Calculated properties

compound  symmetry  system  functional  remark  conduction band minimum below the vacuum level [eV]  experiment
InAlN₂(010)  Pna2₁, #33  10.0 Å thick film  PBEsol  -  4.31  -
PbBrI  R3m, #160  nanosheet, 2-layer slab  LDA  doubtful  4.27  -
2H-SnS2  P-3m1  sheet, 1 layer  rev-vdW-DF2  -  5.41  SnS2 (P-3m1): electron affinity 4.16 eV (single crystal, 300 K, slight surface contamination, possible band bending, XPS and IPES)
GeSiO₄(110)  C222₁, #20  15.2 Å thick film  LDA  -  4.77  -
cubic BN(110)  -  6.4 Å thick film  PBE  -  4.32  BN (cubic, F-43m): electron affinity -0.3 eV
Sb₄S₃Se₃  P2/m, #10  nanosheet, 2-layer slab  PBE+D3  -  4.97  -
BiSbTe₃  -  nanosheet  PBE+D3(BJ)  -  4.38  -
TiO₂  -  slab cut parallel to the (001) plane, t ≈ 9 Å, outermost O atoms replaced with Se  PW91  -  5.03  -
CuPt-ordered In2SbAs  R3m  (11-20) surface, 9.1 Å film  PBE+D3(BJ)  -  4.06  -
In₃PAsSb(010)  Cm, #8  8.7 Å thick film  WC  -  3.71  -
Ba₂PCl(112̄0)  R3̄m, #166  9.2 Å thick film  PBEsol  -  1.86  -
alpha-PbO2-type GeO₂(100)  -  8.8 Å thick film  revPBE  -  6.53  -